Simulation summary

formula  symmetry  functional  result
Sb2OSe2  C2/m, #12  r2SCAN+rVV10  Sb 5s PDOS per atom integrated over occupied states 1.8; occupied Sb 5s band centre relative to the VBM -7.60 eV; Sb 5p PDOS per atom integrated over occupied states 2.0; occupied Sb 5p band centre relative to the VBM -3.30 eV; O 2p PDOS per atom integrated over occupied states 5.0; occupied O 2p band centre relative to the VBM -3.93 eV
K2ZnSiTe4  I-42m  r2SCAN+rVV10 shifted to the HSE06 gap  zero-frequency electronic refractive index 2.57; ion-clamped dielectric constant 6.58; real part of the complex refractive index at 589 nm 2.86; Δn(λ → ∞) 0.285; birefringence at 589 nm 0.355; threshold energy for direct absorption of 1 per micrometer 2.39 eV